Calculated properties

With r2SCAN, we obtain for tetragonal SnCuPt6 (space group P4/mmm) a number of electrons in occupied 5p states per Sn atom of 2.5 and an EF-referenced center of mass of the occupied Sn 5p partial DOS of -5.26 eV.

Calculations on orthorhombic WTa11 (space group Cmmm) with r2SCAN yield a number of electrons in occupied 5d states per Ta atom of 4.0, an EF-referenced center of mass of the occupied Ta 5d partial DOS of -1.78 eV, a number of electrons in occupied 5d states per W atom of 5.0 and an EF-referenced center of mass of the occupied W 5d partial DOS of -1.96 eV.

With r2SCAN, we obtain for Sr2Mg2Ag15 (space group R-3m) a number of electrons in occupied 4d states per Ag atom of 9.9 and an EF-referenced center of mass of the occupied Ag 4d partial DOS of -4.91 eV.

Calculations on triclinic PdC10N2H8I2Cl2 (space group P-1) with r²SCAN+rVV10 yield a number of electrons in occupied 2p states per C atom of 2.8, a VBM-referenced center of mass of the occupied C 2p partial DOS of -5.60 eV, a number of electrons in occupied 5p states per I atom of 4.9, a VBM-referenced center of mass of the occupied I 5p partial DOS of -1.94 eV, a number of electrons in occupied 3p states per Cl atom of 5.5 and a VBM-referenced center of mass of the occupied Cl 3p partial DOS of -2.11 eV.

Calculations on CaGeSe2 (space group Pm) with r²SCAN+rVV10 yield a number of electrons in occupied 4s states per Ge atom of 1.9, a VBM-referenced center of mass of the occupied Ge 4s partial DOS of -6.94 eV, a number of electrons in occupied 4p states per Ge atom of 2.0, a number of electrons in occupied 4p states per Se atom of 4.9 and a VBM-referenced center of mass of the occupied Se 4p partial DOS of -2.85 eV.

Calculations on monoclinic Sr2BiCmO6 (space group P21/c) with r2SCAN yield a number of electrons in occupied 6s states per Bi atom of 1.0, a VBM-referenced center of mass of the occupied Bi 6s partial DOS of -9.32 eV, a number of electrons in occupied 6p states per Bi atom of 1.1, a VBM-referenced center of mass of the occupied Bi 6p partial DOS of -4.72 eV, a Cm 6d electron count per atom (filled states) of 1.3 and an occupied Cm 6d band center relative to the VBM of -3.24 eV.

Calculations on monoclinic CoTl2Na2F6 (space group C2/m) with r²SCAN+U yield a number of electrons in occupied 2p states per F atom of 5.7 and a VBM-referenced center of mass of the occupied F 2p partial DOS of -3.53 eV.

With r2SCAN, we obtain for tetragonal Pd9NbSb2 (space group P4/mmm) a number of electrons in occupied 4d states per Nb atom of 3.9, an EF-referenced center of mass of the occupied Nb 4d partial DOS of -3.54 eV, a number of electrons in occupied 4d states per Pd atom of 9.3, an EF-referenced center of mass of the occupied Pd 4d partial DOS of -3.27 eV, a number of electrons in occupied 5s states per Sb atom of 1.6 and an EF-referenced center of mass of the occupied Sb 5s partial DOS of -10.13 eV.